PBEsol (partly with r2SCAN force constants) + T-matrix and Boltzmann transport predicts that Rh on C's site in 4H-SiC (P63mc) (4H polytype, quasi-cubic (k) C site, charge +1, no free-carrier scattering, 1e20 defects/cm³, 300 K, relaxation-time approximation) (remark: the same calculation in r2SCAN missed its lab check on dopants that give free carriers; the defect's scattering is probably a little low; from a small supercell, whose images affect the defect strongly) has a phonon frequency at 50% thermal conductivity accumulation of 3.0 THz and a MFP below which phonons contribute 50% of the lattice thermal conductivity of 200 nm.
HSE06 (partly with r2SCAN force constants) + T-matrix and Boltzmann transport gives a Si interstitial (Siᵢ) in Ge (neutral, 1e20 defects/cm³, 300 K, relaxation-time approximation) (remark: the same calculation in r2SCAN missed its lab check; from a small supercell, whose images affect the defect strongly) a phonon frequency at 50% thermal conductivity accumulation of 0.93 THz and a MFP below which phonons contribute 50% of the lattice thermal conductivity of 1200 nm.
PBEsol (partly with r2SCAN force constants) + T-matrix and Boltzmann transport gives Al incorporated on the In sublattice (Al_In) in InAs (neutral, 1e20 defects/cm³, 300 K, relaxation-time approximation) (remark: the same calculation in r2SCAN missed its lab check; the host's gap nearly or wholly closes in this functional) a phonon frequency at 50% thermal conductivity accumulation of 0.95 THz and a MFP below which phonons contribute 50% of the lattice thermal conductivity of 320 nm.
PBEsol (partly with r2SCAN force constants) + T-matrix and Boltzmann transport gives interstitial Fe in beta-Ga2O3 (C2/m) (charge +1, 3 unpaired electrons, no free-carrier scattering, 1e20 defects/cm³, 300 K, relaxation-time approximation) (remark: the same calculation in r2SCAN missed its lab check on dopants that give free carriers; the defect's scattering is probably a little low; leaves out scattering by the defect's spin or reorientation; rough, as an atom is too loosely held to be harmonic) a phonon frequency at 50% thermal conductivity accumulation of 2.1 THz and a MFP below which phonons contribute 50% of the lattice thermal conductivity of 53 nm.